DFT results

Calculations on a surface Ga atom (bonded to 3 O, and to O of the adsorbate; 1.1 Å below the adsorbate-free surface's top heavy atom) beside the adsorbed product of the step O-AlMe(OiPr)* + H2O → O-Al(OH)(OiPr)* + CH4 (earlier: AlMe2(OiPr) monomer binds at O-H and loses Me as CH4) on amorphous InGaZnO4 with 6.9 OH per nm² (coverage 0.86 per nm²) with HSE06 ΔSCF on r2SCAN+rVV10 geometries (remark: its lab check passed, but had no case like this; one small patch, and a learned potential made the glass; the surface is metastable, as it has a lower form; the product may have lower forms) yield an E_B(Ga 2p3/2) − E_B(substrate Ga 2p3/2) of 0.86 eV.